Relaxed structures from a DFT study of these cases:
- a Ga vacancy with added 3 H near the interface of amorphous Al2O3 on amorphous InGaZnO4
- a Ga vacancy near the interface of amorphous Al2O3 on amorphous InGaZnO4

They can include metastable forms and reference structures, such as a clean host or a free molecule. Learned potentials proposed many of the starting structures, and made any amorphous part.

A periodic cell (Al52Ga19H3In20O158Zn20, charge +2), relaxed in r2SCAN:
272
Lattice="11 0 0 0 11 0 0 0 25.6374" pbc="T T T"
O 7.562 9.441 0.242
O 0.277 9.899 0.239
Ga 8.316 3.697 0.302
In 2.568 3.884 0.496
Zn 6.929 0.209 0.692
Zn 3.543 0.501 0.661
O 5.713 7.162 0.718
Ga 5.685 5.238 1.029
In 9.415 9.064 1.026
O 8.972 5.274 1.097
In 10.939 6.112 1.066
In 3.545 7.444 1.106
O 1.383 7.694 1.123
O 5.818 3.15 1.165
O 3.839 5.321 1.329
O 9.1 2.612 1.601
O 3.122 2.13 1.71
Zn 10.997 2.879 1.68
O 3.294 9.865 1.69
O 0.409 0.946 1.762
Zn 1.433 9.601 1.838
O 0.929 4.5 2.143
O 5.786 0.196 2.41
O 9.709 7.492 2.468
O 8.783 10.538 2.487
Ga 5.672 2.047 2.556
O 6.392 5.437 2.808
Zn 8.527 5.738 2.959
Ga 10.356 0.265 3.096
O 4.238 7.7 3.089
Ga 2.773 1.967 3.493
Zn 8.766 2.82 3.469
O 0.426 9.713 3.521
In 4.189 9.872 3.565
O 7.072 2.056 3.788
O 1.184 6.756 3.781
O 4.54 2.633 3.947
Zn 4.958 4.648 3.917
Ga 1.375 4.898 3.921
Ga 10.776 7.93 3.906
In 6.107 7.273 3.964
In 7.32 10.895 4.124
O 1.528 3.009 4.274
O 9.371 4.429 4.296
O 2.888 0.418 4.502
O 10.043 1.439 4.48
Zn 2.999 7.077 4.518
O 3.211 5.116 4.601
O 5.949 9.318 4.588
O 7.966 6.83 4.785
Zn 1.549 9.973 5.138
O 3.08 8.828 5.281
Ga 5.746 2.409 5.461
Zn 10.981 3.037 5.513
O 6.234 4.19 5.467
O 8.68 10.095 5.502
O 10.547 8.12 5.684
O 5.168 6.734 5.824
O 0.787 4.903 5.857
O 6.595 0.91 5.957
In 8.251 4.959 5.956
In 2.684 4.106 6.438
In 8.532 8.201 6.415
In 9.756 0.57 6.463
Zn 0.147 6.514 6.648
In 4.784 8.58 6.614
Zn 2.817 0.936 6.685
O 4.21 2.543 6.712
O 0.73 10.701 6.743
O 9.659 2.718 6.995
O 1.502 2.469 7.078
Zn 5.583 5.276 7.061
O 4.295 10.561 7.199
O 9.271 6.308 7.285
O 6.807 8.763 7.546
O 1.321 7.584 7.715
In 6.502 10.869 7.718
O 7.26 4.568 7.879
O 3.854 5.04 7.921
Ga 0.7 9.284 7.943
O 8.48 0.506 8.155
In 8.041 2.659 8.538
Ga 4.395 2.437 8.588
O 6.11 1.839 8.733
In 0.189 3.036 8.661
O 4.321 8.284 8.764
O 10.038 9.181 8.76
Zn 8.589 5.593 9.035
Ga 3.897 10.198 9.028
O 3.296 1.037 9.085
Zn 2.525 7.642 9.149
O 2.018 9.697 9.284
O 10.944 1.178 9.549
O 9.431 3.863 9.614
Ga 3.885 5.197 9.759
O 5.695 10.334 9.752
O 1.625 3.888 9.911
O 8.048 7.243 9.895
In 6.163 8.139 9.928
Zn 1.627 0.494 9.972
In 9.371 10.989 10.022
O 5.516 6.038 10.125
O 4.271 3.417 10.178
Ga 9.681 8.023 10.182
O 2.671 6.363 10.512
Zn 6.17 1.115 10.615
O 8.064 1.554 10.585
H 6.104 5.543 10.71
O 10.476 6.568 10.909
Ga 2.733 2.991 11.196
O 9.62 9.464 11.389
In 1.004 5.278 11.495
O 2.103 1.357 11.659
H 2.976 7.019 11.709
In 9.189 2.824 11.764
O 3.317 10.002 11.893
H 3.048 10.953 11.912
O 6.06 8.53 11.985
O 5.191 1.181 12.219
O 0.019 3.557 12.285
O 2.78 4.343 12.429
O 8.24 4.604 12.4
Zn 9.244 6.201 12.461
Zn 5.215 10.213 12.481
O 2.855 7.377 12.694
O 10.062 1.013 12.79
Ga 0.873 1.268 13.047
Ga 2.236 9.204 13.222
Ga 9.829 9.176 13.21
O 4.059 7.008 13.412
O 8.549 7.779 13.38
O 0.528 8.354 13.381
Zn 4.18 4.937 13.549
O 0.079 5.692 13.549
Ga 5.874 2.102 13.616
O 7.725 2.229 13.695
Ga 6.774 8.303 13.686
O 5.832 3.954 13.789
O 1.538 10.792 13.925
Al 7.739 4.08 14.017
Al 0.062 3.979 14.114
O 6.4 10.103 14.094
O 1.048 2.515 14.32
Al 0.582 7.015 14.571
In 9.271 1.139 14.834
O 9.59 10.03 14.787
O 9.428 3.657 14.852
O 3.16 9.121 14.894
O 7.564 5.574 15.033
O 5.834 7.562 15.238
O 5.33 1.456 15.298
Al 3.789 7.462 15.302
O 2.078 6.673 15.357
O 4.215 5.663 15.502
Al 2.073 10.404 15.623
Al 6.219 10.927 15.629
O 10.32 7.255 15.749
O 3.127 3.405 15.784
Al 5.929 5.689 15.845
O 0.706 4.29 15.961
Al 1.467 2.504 16.062
Al 2.492 5.048 16.057
Al 8.728 6.51 16.079
O 7.81 0.384 16.227
Al 9.932 8.994 16.245
O 2.338 0.99 16.274
O 0.641 9.603 16.349
Al 4.645 2.748 16.386
O 8.26 8.24 16.399
O 10.616 1.873 16.506
Al 9.842 3.546 16.691
O 5.871 4.037 16.683
O 5.572 9.737 16.76
Al 6.589 8.222 16.911
O 8.982 5.129 17.193
O 8.153 2.796 17.303
O 3.931 7.674 17.252
O 6.696 6.365 17.382
Al 7.336 4.307 17.633
O 2.839 10.159 17.635
Al 7.919 1.143 17.808
O 2.49 5.253 17.809
O 4.365 1.949 17.912
Al 4.279 9.288 17.863
O 1.613 2.596 18.02
Al 2.706 1.06 18.114
Al 1.109 9.583 18.051
Al 2.779 6.876 18.366
O 10.209 9.097 18.414
O 10.395 3.518 18.494
Al 10.942 1.77 18.585
O 1.422 7.954 18.584
O 6.512 0.509 18.664
O 9.375 0.784 18.733
Al 1.19 4.299 18.66
O 6.742 8.488 18.704
O 0.951 0.194 18.788
O 0.159 5.75 18.909
Al 9.496 5.05 19.208
Al 7.233 6.778 19.152
O 7.506 4.74 19.338
O 8.977 6.849 19.308
Al 10.732 7.439 19.253
Al 5.159 1.512 19.471
O 4.58 9.327 19.648
Al 9.512 10.265 19.611
Al 6.412 9.954 19.805
O 3.393 0.886 19.858
O 3.512 6.706 19.951
O 1.928 4.22 20.341
O 0.492 1.897 20.4
O 5.994 6.383 20.372
O 6.021 2.797 20.458
O 8.037 10.138 20.495
Al 1.012 0.184 20.686
Al 6.193 4.615 20.8
Al 4.879 7.749 20.764
O 2.121 9.754 20.843
O 5.6 0.344 20.891
O 9.791 4.707 20.932
Al 3.8 10.486 20.94
O 0.127 7.492 20.988
O 10.498 10.316 21.03
Al 2.981 5.456 21.077
Al 1.317 2.972 21.462
O 6.227 8.777 21.47
O 4.412 4.567 21.664
Al 6.623 1.651 21.824
Al 0.066 5.785 21.793
Al 1.694 8.166 21.765
O 3.635 8.186 22.026
O 1.829 6.261 22.144
Al 7.627 9.606 22.134
O 8.291 2.32 22.249
O 7.222 4.83 22.314
Al 8.915 4.17 22.389
O 1.011 0.466 22.503
O 2.712 2.434 22.491
O 0.425 3.926 22.619
Al 10.64 10.225 22.84
O 3.889 10.911 22.76
Al 4.158 3.344 22.924
O 7.023 0.085 23.018
O 9.093 9.062 22.979
O 5.625 2.368 23.136
O 9.804 5.92 23.081
Al 2.48 0.829 23.295
O 0.809 8.86 23.266
Al 6.607 5.723 23.719
O 5.051 6.411 23.682
Al 9.287 7.442 23.745
Al 4.161 7.878 23.658
Al 5.375 10.794 23.739
Al 8.711 1.682 23.867
O 10.028 0.514 24.179
O 9.335 3.508 24.218
O 7.6 7.133 24.214
Al 0.126 3.892 24.319
O 5.378 9.093 24.257
O 4.059 3.423 24.696
O 2.854 8.047 24.798
O 2.148 0.509 24.957
Al 5.72 2.594 25.021
Al 1.064 8.392 25.001
O 6.702 4.56 25.105
O 5.212 0.759 25.245
O 7.514 1.914 25.185
O 1.03 5.124 25.168
O 10.286 7.652 25.199
Al 6.553 8.174 25.217
O 0.624 2.565 25.378
Al 0.447 0.729 25.51

A periodic cell (Al52Ga19H3In20O158Zn20, charge +2), relaxed in r2SCAN:
272
Lattice="11 0 0 0 11 0 0 0 25.6374" pbc="T T T"
Ga 8.356 3.701 0.21
O 7.539 9.462 0.259
O 0.259 9.895 0.262
In 2.603 3.906 0.519
Zn 3.558 0.444 0.645
Zn 6.874 0.223 0.693
O 5.714 7.175 0.786
In 9.378 9.052 1.039
Ga 5.709 5.273 1.085
In 10.943 6.093 1.131
In 3.574 7.468 1.133
O 5.798 3.209 1.173
O 9 5.237 1.161
O 1.37 7.678 1.194
O 3.85 5.332 1.425
O 9.092 2.589 1.553
Zn 10.977 2.88 1.6
O 3.163 2.104 1.725
O 3.276 9.832 1.73
O 0.447 0.958 1.756
Zn 1.407 9.595 1.858
O 0.945 4.429 2.205
O 5.73 0.237 2.386
Ga 5.533 2.074 2.517
O 8.744 10.579 2.465
O 9.589 7.507 2.552
O 6.4 5.546 2.912
Zn 8.41 5.823 2.928
Ga 10.316 0.322 3.028
O 4.274 7.697 3.173
Zn 8.628 2.916 3.341
Ga 2.746 1.954 3.494
O 0.311 9.712 3.501
In 4.219 9.874 3.588
O 6.977 2.123 3.745
O 1.028 6.701 3.792
O 4.482 2.704 3.948
Zn 4.926 4.711 3.914
Ga 1.367 4.872 3.962
Ga 10.664 7.938 3.98
In 7.354 10.928 4.095
O 9.292 4.425 4.341
Zn 2.854 7.108 4.346
In 6.031 7.354 4.332
O 9.956 1.454 4.433
O 1.551 2.966 4.434
O 2.877 0.392 4.491
O 3.172 5.164 4.614
O 5.976 9.437 4.594
O 7.933 6.935 5.038
Zn 1.439 10.013 5.061
O 2.927 8.82 5.222
Zn 10.685 3.202 5.31
Ga 5.809 2.46 5.401
O 6.162 4.285 5.536
O 8.661 10.038 5.559
O 10.658 8.118 5.787
O 6.767 0.999 5.932
O 0.784 4.835 5.949
In 8.189 5.053 5.995
O 5.09 6.87 6.194
In 2.676 3.816 6.28
In 9.796 0.544 6.413
Zn 2.93 0.76 6.617
O 4.29 2.279 6.585
Zn 0.331 6.526 6.741
In 8.684 8.248 6.681
O 0.765 10.683 6.745
O 9.797 2.64 6.997
In 3.835 8.255 7.027
Zn 5.589 5.331 7.311
O 1.796 2.256 7.383
O 9.411 6.29 7.381
O 4.268 10.365 7.387
In 6.464 10.75 7.496
O 1.737 7.655 7.704
O 3.873 4.525 7.853
O 7.379 4.459 7.886
O 7.035 8.802 7.986
Ga 0.817 9.276 7.952
O 8.506 0.429 8.109
Ga 4.408 2.461 8.481
In 8.086 2.538 8.47
O 6.113 1.685 8.643
In 0.278 3.101 8.576
O 10.084 9.048 8.616
Zn 8.699 5.492 9.024
O 4.152 8.313 9.136
O 5.584 6.024 9.336
Ga 3.918 10.182 9.321
O 3.558 1.023 9.386
O 1.928 9.799 9.399
O 9.488 3.797 9.59
O 1.615 4.259 9.649
Ga 3.41 4.95 9.599
O 10.919 1.325 9.697
Zn 1.689 0.759 9.813
H 6.063 5.357 9.841
Zn 2.186 7.669 9.788
In 6.186 8.023 9.795
In 9.415 10.954 9.94
O 4.392 3.426 10.136
Ga 9.937 7.937 10.144
O 8.272 7.04 10.202
O 5.637 10.224 10.364
Zn 6.202 1.163 10.544
O 0.391 6.949 10.469
O 8.085 1.521 10.553
O 3.017 6.251 10.811
O 9.76 9.431 11.278
Ga 3.542 2.615 11.588
In 9.352 2.826 11.584
In 1.213 5.205 11.55
O 2.221 1.335 11.657
O 3.28 10.001 11.941
H 2.868 10.924 11.868
Zn 8.039 6.342 12.077
O 5.777 7.904 12.058
O 5.087 1.586 12.195
O 0.194 3.442 12.274
O 8.385 4.534 12.331
Zn 5.142 10.46 12.321
O 5.965 6.445 12.384
O 3.022 4.089 12.508
O 10.058 1.059 12.719
H 4.119 7.821 12.698
Ga 0.866 1.426 12.893
Zn 4.358 5.326 12.964
Ga 9.859 9.14 13.097
O 8.398 7.919 13.169
O 3.387 7.662 13.333
Ga 2.207 9.177 13.253
O 0.552 8.292 13.396
O 0.438 5.592 13.526
Ga 5.883 2.344 13.699
O 7.705 2.268 13.715
Ga 6.742 8.374 13.791
O 1.429 10.785 13.802
O 5.946 4.188 13.858
O 6.282 10.194 13.855
Al 7.941 4.101 13.976
Al 0.171 3.947 14.12
O 1.039 2.413 14.389
Al 0.526 6.948 14.594
O 9.567 10.051 14.625
In 9.343 1.201 14.766
O 9.515 3.645 14.811
O 7.641 5.622 14.931
O 4.107 5.677 15.07
O 5.723 7.557 15.12
Al 3.681 7.437 15.196
O 5.314 1.53 15.274
Al 5.862 5.459 15.345
O 3.083 9.328 15.267
Al 6.273 0.02 15.48
O 2.003 6.773 15.477
Al 1.728 10.566 15.514
O 10.179 7.289 15.658
O 3.103 3.402 15.847
O 0.731 4.296 15.961
Al 2.486 5.068 16
O 7.849 0.428 16.126
Al 1.467 2.515 16.139
Al 9.811 9.037 16.094
Al 8.573 6.568 16.164
O 8.111 8.367 16.234
O 2.293 0.95 16.348
Al 4.606 2.773 16.445
O 0.467 9.724 16.402
O 10.579 1.882 16.521
O 5.57 9.812 16.532
O 5.789 4.128 16.605
Al 9.816 3.561 16.703
Al 6.432 8.204 16.879
Al 3.918 9.437 16.892
O 9.006 5.142 17.148
O 4.011 7.686 17.103
O 8.07 2.868 17.23
O 6.845 6.402 17.271
Al 7.284 4.441 17.56
Al 7.915 1.2 17.735
O 2.543 5.319 17.767
O 4.318 1.97 17.95
O 2.831 10.177 17.935
O 1.589 2.615 18.058
Al 1.047 9.62 18.122
Al 2.677 1.044 18.23
Al 2.863 6.966 18.334
O 6.477 0.577 18.546
O 10.346 3.524 18.496
O 1.411 7.941 18.466
O 10.225 9.126 18.547
O 6.725 8.55 18.606
Al 10.894 1.805 18.665
Al 1.245 4.349 18.655
O 9.298 0.801 18.766
O 0.898 0.252 18.851
O 0.166 5.737 18.945
Al 7.249 6.868 19.1
Al 9.477 5.058 19.213
O 8.995 6.87 19.235
Al 10.752 7.45 19.235
O 7.483 4.811 19.287
Al 5.152 1.57 19.499
Al 6.358 10.074 19.614
Al 9.424 10.263 19.667
O 3.527 6.778 19.945
O 4.725 9.373 19.946
O 3.426 0.928 19.952
O 1.986 4.234 20.323
O 6.023 6.496 20.34
O 5.971 2.955 20.4
O 0.466 1.946 20.462
O 7.919 9.938 20.472
Al 0.924 0.216 20.752
Al 6.194 4.747 20.779
O 2.025 9.76 20.844
O 5.809 0.503 20.89
O 9.742 4.72 20.948
Al 4.921 7.841 20.892
Al 3.709 10.437 20.937
O 0.115 7.532 20.969
Al 2.981 5.528 21.056
O 10.37 10.431 21.106
Al 1.34 3.033 21.473
Al 6.599 1.872 21.74
O 4.411 4.673 21.696
Al 0.031 5.822 21.774
Al 1.666 8.162 21.791
O 6.184 8.588 21.991
O 1.791 6.27 22.12
O 3.552 8.181 22.095
Al 7.595 9.537 22.171
O 8.263 2.334 22.288
O 7.204 4.882 22.321
O 2.715 2.466 22.512
Al 8.903 4.199 22.451
O 1.015 0.446 22.557
O 0.445 3.987 22.619
O 3.924 10.933 22.722
Al 4.146 3.42 22.927
Al 10.612 10.203 22.885
O 9.093 9.051 23.01
O 5.626 2.45 23.121
O 9.801 5.996 23.056
O 7.135 0.056 23.167
Al 2.508 0.845 23.295
O 0.781 8.839 23.302
Al 6.597 5.765 23.747
Al 4.149 7.918 23.706
Al 5.394 10.782 23.734
Al 8.447 1.322 23.776
O 5.038 6.45 23.813
Al 9.272 7.455 23.792
O 9.968 0.46 24.187
O 9.344 3.696 24.227
Al 0.124 3.915 24.315
O 7.607 7.134 24.314
O 5.262 9.158 24.451
O 4.056 3.475 24.702
O 2.818 8.021 24.849
O 2.158 0.498 24.958
Al 5.723 2.657 25.015
Al 1.044 8.37 25.035
O 6.703 4.579 25.122
O 5.193 0.815 25.212
O 7.497 1.931 25.172
O 1.039 5.106 25.236
O 0.604 2.547 25.34
O 10.276 7.633 25.262
Al 6.513 8.186 25.251
Al 0.437 0.72 25.471

A periodic cell (Al52Ga19H3In20O158Zn20, charge +2), relaxed in r2SCAN:
272
Lattice="11 0 0 0 11 0 0 0 25.6374" pbc="T T T"
Ga 8.352 3.713 0.211
O 7.53 9.476 0.231
O 0.25 9.896 0.242
In 2.592 3.9 0.534
Zn 3.549 0.454 0.65
Zn 6.888 0.237 0.724
O 5.71 7.183 0.787
In 9.366 9.065 1.011
Ga 5.699 5.275 1.084
In 3.562 7.469 1.124
O 5.783 3.208 1.184
O 8.995 5.234 1.191
In 10.937 6.1 1.151
O 1.363 7.688 1.185
O 3.839 5.334 1.421
O 9.074 2.58 1.543
Zn 10.957 2.869 1.6
O 0.429 0.948 1.749
O 3.25 9.86 1.746
O 3.17 2.1 1.769
Zn 1.384 9.607 1.852
O 0.936 4.4 2.214
O 5.713 0.259 2.395
O 8.703 10.602 2.431
Ga 5.479 2.09 2.538
O 9.568 7.532 2.518
O 6.365 5.537 2.909
Ga 10.279 0.324 3.014
Zn 8.388 5.843 2.95
O 4.236 7.704 3.153
Zn 8.582 2.921 3.316
Ga 2.718 1.949 3.536
O 0.285 9.722 3.497
In 4.183 9.873 3.605
O 0.97 6.685 3.743
O 6.934 2.153 3.775
Zn 4.868 4.725 3.9
O 4.445 2.701 4.002
Ga 1.317 4.855 3.976
Ga 10.632 7.945 3.955
In 7.309 10.955 4.083
O 9.235 4.405 4.35
Zn 2.798 7.1 4.289
In 6.014 7.362 4.285
O 9.911 1.45 4.42
O 1.522 2.943 4.488
O 2.861 0.393 4.553
O 3.118 5.167 4.592
O 5.96 9.438 4.556
O 7.939 6.909 4.946
Zn 1.394 9.99 5.079
O 2.874 8.79 5.212
Zn 10.616 3.199 5.301
Ga 5.778 2.491 5.433
O 6.084 4.328 5.544
O 8.632 10.038 5.507
O 10.628 8.114 5.763
O 6.65 0.975 5.942
O 0.706 4.833 5.916
In 8.118 5.048 5.989
O 5.147 6.938 6.159
In 2.613 3.861 6.327
In 9.755 0.521 6.396
Zn 2.9 0.755 6.628
In 8.648 8.226 6.6
O 4.298 2.43 6.71
Zn 0.277 6.515 6.743
O 0.736 10.694 6.758
O 9.8 2.588 7.004
In 3.735 8.15 7.017
Zn 5.452 5.328 7.269
O 9.345 6.274 7.36
O 4.195 10.334 7.425
O 1.892 2.26 7.522
In 6.407 10.704 7.507
O 3.502 5.175 7.666
O 1.637 7.661 7.712
O 7.347 4.368 7.86
O 7.023 8.755 7.884
Ga 0.769 9.296 7.98
O 8.464 0.406 8.09
In 8.021 2.479 8.516
Ga 4.375 2.212 8.555
In 0.207 2.994 8.591
O 10.026 9.067 8.616
O 6.091 1.556 8.747
Zn 8.676 5.41 9.001
O 4.078 8.196 9.113
O 5.563 5.913 9.248
Ga 3.135 4.959 9.427
O 1.883 9.743 9.444
Ga 3.914 10.059 9.384
O 3.581 0.887 9.555
O 9.419 3.712 9.634
O 1.362 4.367 9.589
In 6.204 7.901 9.622
O 10.94 1.237 9.71
H 6.041 5.239 9.742
Zn 2.14 7.671 9.786
Zn 1.696 0.678 9.942
O 4.131 3.458 9.935
In 9.396 10.918 9.919
Ga 9.839 7.959 10.133
O 8.265 6.968 10.158
O 5.673 10.058 10.297
O 0.335 7.037 10.469
O 8.08 1.431 10.6
Zn 6.224 0.903 10.666
O 2.861 6.135 10.843
O 9.723 9.426 11.3
Ga 3.656 2.611 11.534
In 0.861 5.28 11.469
O 2.25 1.455 11.69
In 9.262 2.774 11.689
O 5.886 7.88 11.714
O 3.358 9.98 11.854
H 3.104 10.935 11.904
O 5.179 1.72 12.116
Zn 7.924 6.393 12.086
O 0.117 3.511 12.293
O 5.922 6.525 12.316
O 8.457 4.614 12.361
Zn 5.237 9.617 12.361
Zn 4.002 6.056 12.485
O 3.332 4.107 12.632
O 10.14 1.023 12.774
Ga 0.933 1.384 12.944
Ga 2.247 9.111 13.146
Ga 9.885 9.146 13.126
O 8.458 7.905 13.204
O 3.434 7.73 13.347
O 0.555 8.305 13.423
Ga 5.985 2.345 13.639
O 7.829 2.269 13.618
H 3.259 3.858 13.572
O 0.54 5.633 13.585
O 1.562 10.753 13.763
O 6.088 4.155 13.903
O 6.357 10.075 13.934
Al 7.974 4.162 13.995
Al 0.177 3.989 14.142
O 1.134 2.492 14.346
Ga 7.157 8.421 14.364
Al 0.551 6.998 14.681
O 9.563 10.012 14.7
In 9.355 1.169 14.785
O 9.533 3.697 14.842
O 7.655 5.684 14.966
O 4.051 5.695 15.05
Al 3.697 7.473 15.132
O 5.373 1.557 15.23
Al 5.809 5.439 15.186
O 5.728 7.495 15.196
O 3.191 9.338 15.339
Al 6.26 0.014 15.488
Al 1.853 10.548 15.478
O 2.011 6.853 15.603
O 3.143 3.425 15.794
O 10.177 7.321 15.764
O 0.776 4.314 15.978
Al 2.533 5.117 16.014
O 7.84 0.45 16.128
Al 1.501 2.538 16.118
O 8.003 8.378 16.137
Al 8.569 6.561 16.236
Al 9.874 9.067 16.246
O 2.327 0.971 16.315
Al 4.66 2.812 16.402
O 0.57 9.733 16.355
O 10.604 1.896 16.478
O 5.785 4.208 16.593
O 5.613 9.823 16.599
Al 9.815 3.559 16.712
Al 3.967 9.446 16.946
Al 6.281 8.108 16.986
O 8.058 2.894 17.229
O 9.036 5.138 17.188
O 4.149 7.708 17.216
O 6.947 6.422 17.386
Al 7.273 4.487 17.57
Al 7.911 1.227 17.732
O 2.598 5.318 17.79
O 4.363 2.003 17.909
O 2.873 10.224 17.949
O 1.619 2.614 18.04
Al 1.121 9.647 18.066
Al 2.727 1.082 18.194
Al 2.904 6.974 18.345
O 10.159 9.123 18.343
O 10.37 3.507 18.493
O 1.441 7.974 18.463
O 6.495 0.601 18.569
Al 1.276 4.351 18.639
O 9.315 0.809 18.728
Al 10.919 1.8 18.662
O 6.776 8.559 18.65
O 0.888 0.233 18.834
O 0.19 5.736 18.892
Al 9.501 5.048 19.202
Al 7.303 6.882 19.168
Al 10.793 7.439 19.191
O 7.517 4.801 19.319
O 9.046 6.883 19.273
Al 5.171 1.598 19.48
Al 6.374 10.084 19.621
Al 9.441 10.259 19.6
O 3.445 0.975 19.92
O 4.734 9.381 19.928
O 3.531 6.784 19.967
O 1.98 4.243 20.326
O 0.487 1.932 20.449
O 5.986 2.952 20.411
O 6.034 6.493 20.357
O 7.95 10 20.465
Al 0.954 0.202 20.729
Al 6.216 4.742 20.787
O 2.091 9.789 20.848
O 5.772 0.499 20.894
O 9.783 4.721 20.935
O 0.171 7.544 20.92
Al 4.93 7.851 20.887
Al 3.773 10.5 20.922
O 10.418 10.364 21.035
Al 2.989 5.526 21.07
Al 1.334 3.034 21.471
O 4.415 4.665 21.706
Al 6.597 1.86 21.753
Al 0.05 5.841 21.761
Al 1.705 8.177 21.776
O 6.212 8.608 21.952
O 1.799 6.273 22.133
O 3.574 8.169 22.1
Al 7.609 9.565 22.154
O 8.268 2.339 22.287
O 7.224 4.884 22.326
Al 8.928 4.209 22.442
O 1.002 0.443 22.54
O 2.708 2.46 22.508
O 0.441 3.979 22.627
O 3.929 10.947 22.728
Al 10.62 10.196 22.848
Al 4.14 3.411 22.934
O 9.807 6.019 23.023
O 9.101 9.062 22.989
O 7.128 0.076 23.15
O 5.623 2.449 23.13
Al 2.495 0.838 23.286
O 0.789 8.837 23.281
Al 6.608 5.761 23.75
Al 4.149 7.911 23.711
Al 5.392 10.791 23.747
Al 8.447 1.33 23.775
O 5.052 6.452 23.821
Al 9.274 7.465 23.778
O 9.966 0.462 24.166
O 9.344 3.725 24.232
Al 0.125 3.92 24.324
O 7.613 7.137 24.309
O 5.264 9.156 24.433
O 4.044 3.464 24.711
O 2.815 8.025 24.845
O 2.151 0.503 24.953
Al 5.717 2.652 25.026
Al 1.037 8.369 25.022
O 6.699 4.582 25.132
O 5.193 0.814 25.227
O 7.495 1.939 25.169
O 10.275 7.632 25.247
Al 6.51 8.186 25.243
O 0.598 2.547 25.344
O 1.032 5.109 25.253
Al 0.427 0.718 25.459
